Simulation summary

Cl_O substitutional defect in the TiN(001)/m-HfO₂(010)/TiN(001) heterostructure with 7.5 O/nm² in excess, within the monoclinic HfO₂ layer, d = 9.6 Å from the electrode's outermost plane, interface 1, 3 Hf neighbours, 9.4×10¹³ cm^-2 by r²SCAN (remark: one site in one model; not checked against measurements) -> formation energy at the metal gate Fermi level, chemical potentials from Cl₂ and O₂ molecules 4.60 eV